DFT results

r²SCAN+rVV10 predicts that a gain peak (mostly the antisymmetric C-H stretch of CH3 bonded to C) in the infrared difference spectrum (after less before, reacting groups only, field normal to the surface, 20 cm-1 line width) of the step O-H* + GaEt3 → O-GaEt2* + C2H6 on hydroxylated m-HfO2(-111) (2.3 terminal OH and 2.3 μ-OH per nm²) (1.3 nm² cell) (remark: not checked against measurements; the product may have lower forms) has an infrared intensity gained (per cell, as that of one line of the same height) of 39 km/mol.